Calculations on Au2AgPdIn2 (P-4m2, No. 115) with DFT-PBEsol (remark: without LO-TO splitting) yield a highest-frequency Γ mode without LO–TO splitting of 168 cm⁻¹.
With DFT-PBEsol, we obtain for V2Ru3 (I4/mmm, No. 139) (remark: without LO-TO splitting) a highest-frequency Γ mode without LO–TO splitting of 304 cm⁻¹.